Simulation summary

- reaction Rh(C2H4)2(acac)* → Rh(C2H4)(acac)* + C2H4* on Rh(211) precovered with 11.2 H per nm², 1.78 nm² cell, acac: acetylacetonate: RPBE//rev-vdW-DF2 (remark: DFT didn't follow the whole path) energy of the transition state relative to the gas-phase reactant 0.94 eV
- BiSbTe3 (P2/m), Ga_Sb, ordered alloy, chemical potentials referenced to the elemental phases: HSE06 (remark: an unsure finite-size correction; not checked against measurements) formation energy with Fermi level in mid gap -0.16 eV, most stable charge with Fermi level in mid gap 0.00 e, formation energy with Fermi level at valence band top (charge 0) -0.16 eV
- zircon (ZrSiO4), P_Si, total spin moment of 1 μB in the -2 charge state and 0 μB in the -3 charge state, with a metastable structure in the -3 charge state: DD-r2SCAN (remark: one charge is never the lowest (negative U)) transition level above valence band (-2/-3) 7.01 eV, transition level below conduction band (-2/-3) 0.67 eV
- β-Si3N4(0001) with 6.0 NH2 and 6.0 NH per nm², band of the wag of CH2 bonded to C and N (mixed with the umbrella of CH3 bonded to C; 2 modes per cell) at the reacting site before the step N-Hf(NH2)(NEtMe)2* + NH3 → N-Hf(NH2)2(NEtMe)* + HNEtMe (earlier: Hf(NEtMe)4 binds at N-H and loses NEtMe as HNEtMe, then NH3 replaces the grafted group's NEtMe with NH2, releasing HNEtMe), 1.5 nm² cell: PBEsol (remark: not checked against measurements) infrared intensity (per cell, field normal to the surface) 1.7 km/mol
- 4H-silicon carbide, O_C-O_C, 4H polytype, charge -1, C1 symmetry, atom: the defect's O with the shorter distance to its nearest Si, with 3 Si as neighbours: r2SCAN single-atom (Einstein) wavenumber (stiffest axis, with all other atoms held) 750 cm-1, single-atom (Einstein) wavenumber (middle axis, with all other atoms held) 514 cm-1, single-atom (Einstein) wavenumber (softest axis, with all other atoms held) 333 cm-1
- hexagonal lanthanum oxide, H_i-Y_La, charge 0, spin 1/2, about Cs symmetry, nucleus: La with 7 O at 2.35 to 2.74 Å, 4.81 Å from the atom with the most spin, mean of 2 alike: HSE06 (remark: this charge is never the stable one; the isotropic part lacks core polarization) isotropic ¹³⁹La hyperfine coupling a 22.0 MHz, axial ¹³⁹La hyperfine coupling b (A∥ = a + 2b) 3.59 MHz
- non-crystalline HfO2 layer over a non-crystalline InGa3Zn2O8 underlayer, added F atom (bonded to 1 Zn at 2.09 Å and 2 Hf at 2.19 to 2.52 Å; 0.2 Å into the amorphous HfO2 from the interface) at an O vacancy with added 2 F (charge 0; 1.4 Å into the amorphous HfO2 from the interface) in a stack: HSE06 ΔSCF (remark: atoms' shifts narrowly missed their lab check; one small model of the interface; includes a wider rearrangement of the stack) core-level F 1s binding energy (on a scale that puts the mean O 1s line of the amorphous HfO2 at 531 eV, calibrated to one measured line of each element) 685.49 eV
- low-cristobalite SiO2 (101) facet terminated by single silanols at 4.9/nm², C atom (in C5H5MgO3; bonded to H and 2 C; C-C 1.34 to 1.47 Å) of the adsorbed product of the step O-Mg(C5H5)* + O3 → O-Mg(C5H5O3)* (earlier: MgCp2 binds at O-H and loses Cp as CpH), adsorbed at a surface density of 0.61 × 10¹⁴ per cm²: r2SCAN on r2SCAN+rVV10 geometries (remark: the product may have lower forms) Bader charge of C (ground state) -0.15 e, Bader charge of C (with the core hole, counting its charge) -1.19 e, adsorbate's gain of Bader electrons with the core hole (which overstates the charge transfer) 0.08